Computed values

| Crystal | Symmetry | System | Functional | Remark | Result |
|---|---|---|---|---|---|
| (110)-oriented NpPt surface | Cmcm | Pt termination above Np | r2SCAN | - | surface formation energy 1.28 J/m2 |
| monoclinic zirconia | P21/c | defect pair of an yttrium dopant on a zirconium site and a strontium dopant on a zirconium site (Y_{Zr}–Sr_{Zr}) | HSE06 | the host may rearrange around Sr_Zr–Y_Zr(-1) | μ_spin(q = -1) 0 μB |
| wurtzite beryllium oxide | - | neutral oxygen vacancy defect (Vac_{O}), net charge 0 | r2SCAN | this method missed its lab check | formation energy relative to ½ O2(g) 8.01 eV |
| Li2FeBr4 | Cmmm | (010) surface, ending in half a plane of FeBr2 over Br | r2SCAN+U | - | surface formation energy 0.17 J/m2 |
| SbAsTeSe2 | R3m | Ge on As's site, in the growth that favours it most | r2SCAN+rVV10 with HSE06 band edges | - | E_form (EF at midgap) 0.21 eV |
| (101)-oriented ZrV2Ga4 surface | I4/mmm | 2 Ga termination above V | r2SCAN | - | local moment on the vanadium atoms nearest the surface 1.85 μB |
| Pb2ZrTiO6 | R3m | Sn on Ti's site, in the growth that favours it most | r2SCAN with HSE06 band edges | - | formation energy E_f of the defect with charge +2 for a Fermi level at the top of the valence band 0.91 eV; formation energy E_f of the defect with charge +1 for a Fermi level at the top of the valence band -0.09 eV; formation energy E_f of the defect with charge 0 for a Fermi level at the top of the valence band 0.11 eV |
| (100)-oriented orthorhombic bismuth chromite surface | - | 2 O termination above Bi, from the bulk band edges | r2SCAN+U | - | CBM depth below vacuum 2.82 eV |
| (71-1)-oriented Al4GeO8 surface | C2/m | Al4GeO8 termination above Al4GeO8, from the bulk band edges | HSE06 | - | ionization potential (IP) 9.39 eV |
| KNH2SO3 | Pbcm | (011) surface, ending in H over N, H (out of HO), O (out of HO), O, S, O and 2 K | r2SCAN | - | outward displacement of the outermost H atoms relative to the slab centre -0.05 angstrom |
| MgCr2F12 | P-1 | - | r2SCAN+U+rVV10 | - | single-layer total magnetization 2 μB per formula unit; monolayer thickness between outermost atomic centers 7.03 angstrom; stacking period per layer in the parent crystal 7.98 angstrom; distance of closest approach between atoms of different layers 2.73 angstrom |
| Y5Rh2In4 | Pbam | (100) surface, ending in Y over In, Rh, Y, Rh, In, Y, In and Y | r2SCAN | - | WF 3.41 eV |
| stannite-type Cu2HgGeS4 | - | germanium vacancy defect (Vac_{Ge}) | r2SCAN with HSE06 band edges | further charges may be stable | (2+/0) level relative to the valence band maximum 0.32 eV; (2+/0) level's depth below the conduction band minimum 0.77 eV; (0/2−) level relative to the valence band maximum 0.65 eV; (0/2−) level's depth below the conduction band minimum 0.43 eV |
| (110)-oriented antiperovskite Co3AlC surface | - | 2 Co termination above CoAlC | r2SCAN | - | WF 4.24 eV |
| Cu(OH)F (copper hydroxyfluoride) | P21/c | - | r2SCAN+rVV10 | - | exfoliation energy per unit area 59.9 meV/Å^2; exfoliation energy per atom 125 meV atom⁻¹; ionization potential of the 2D sheet 5.49 eV; monolayer electron affinity χ 4.20 eV |
| Rh2Sn | Pnma | neutral tin vacancy defect (Vac_{Sn}), Sn-rich limit | r2SCAN | - | formation energy of the unrelaxed defect 3.83 eV |